First-principles data

Crystal  Space group  Case  Functional  Remark  Result
WNbSiC3  P3m1, no. 156  +1.6% (10-10) biaxial strain  DFT (r2SCAN)  -  lattice constant c 8.606 Å; ρ 7.447 g/cm3; mean distance to the closest neighbouring atom 1.987 Å; d_min(Nb–first shell) 2.058 Å; longest Nb–neighbour distance in the first coordination sphere 2.123 Å; strain perpendicular to the (10-10) plane -1.083 %
AlSe  C2/m, no. 12  -  r2SCAN+D3(BJ)  doubtful: two programs disagree under rev-vdW-DF2  lattice constant c 5.728 Å
Lu3Ba  P4/mmm, no. 123  -  DFT (r2SCAN)  doubtful  lattice constant c 10.93 Å
BTeF  R3m, no. 160  -  r2SCAN+D3(BJ)  doubtful: two programs disagree under rev-vdW-DF2  lattice constant c 15.76 Å
GeSi10C  P3m1  +1.5% biaxial strain in the (11-20) plane  DFT (r2SCAN)  -  lattice constant c 18.72 Å; ρ 2.643 g/cm3; mean distance to the closest neighbouring atom 2.254 Å; d_min(C–first shell) 1.924 Å; longest C–neighbour distance in the first coordination sphere 1.924 Å; strain perpendicular to the (11-20) plane -0.868 %
MnCuGdGe2  I-4m2, no. 119  -3.6% (100) biaxial strain  DFT-PBEsol  -  lattice constant c 10.10 Å; ρ 8.679 g/cm3; mean distance to the closest neighbouring atom 2.510 Å; d_min(Cu–first shell) 2.366 Å; longest Cu–neighbour distance in the first coordination sphere 2.411 Å; strain perpendicular to the (100) plane 3.021 %
InGeGaTe3  I4mm, no. 107  +2% (100) biaxial strain  DFT (r2SCAN)  -  lattice constant c 19.50 Å; ρ 6.121 g/cm3; mean distance to the closest neighbouring atom 2.882 Å; d_min(Ge–first shell) 2.759 Å; longest Ge–neighbour distance in the first coordination sphere 2.995 Å; strain perpendicular to the (100) plane -1.308 %
Mn2CoZn  P4mm  -0.75% biaxial strain in the (100) plane  DFT (r2SCAN)  -  lattice constant c 5.974 Å; ρ 7.274 g/cm3; mean distance to the closest neighbouring atom 2.524 Å; d_min(Co–first shell) 2.457 Å; longest Co–neighbour distance in the first coordination sphere 3.015 Å; strain perpendicular to the (100) plane 0.799 %
GaGeO3  P-31m, no. 162  -2.4% uniaxial strain parallel to [11-20]  DFT (r2SCAN)  -  lattice constant c 5.882 Å; ρ 5.136 g/cm3; mean distance to the closest neighbouring atom 1.812 Å; d_min(O–first shell) 1.777 Å; longest O–neighbour distance in the first coordination sphere 1.980 Å; mean strain normal to the load axis 0.723 %
Ni2LuSi2  I4/mmm, no. 139  +2% uniaxial strain parallel to [100]  DFT (r2SCAN)  -  lattice constant c 9.374 Å; ρ 8.038 g/cm3; mean distance to the closest neighbouring atom 2.416 Å; d_min(Lu–first shell) 3.015 Å; longest Lu–neighbour distance in the first coordination sphere 3.081 Å; mean strain normal to the load axis -0.485 %
Y2LuAlO6  R-3  -2% biaxial strain in the (10-10) plane  DFT (r2SCAN)  -  lattice constant c 13.07 Å; ρ 6.726 g/cm3; mean distance to the closest neighbouring atom 1.987 Å; d_min(Lu–first shell) 2.155 Å; longest Lu–neighbour distance in the first coordination sphere 2.183 Å; strain perpendicular to the (10-10) plane 1.201 %
AlGaIn2Se4  C2, no. 5  +4.5% (001) biaxial strain  DFT (r2SCAN)  doubtful: two programs disagree under PBEsol  lattice constant c 7.099 Å; ρ 4.690 g/cm3; mean distance to the closest neighbouring atom 2.587 Å; d_min(Ga–first shell) 2.422 Å; longest Ga–neighbour distance in the first coordination sphere 2.425 Å; strain perpendicular to the (001) plane -7.272 %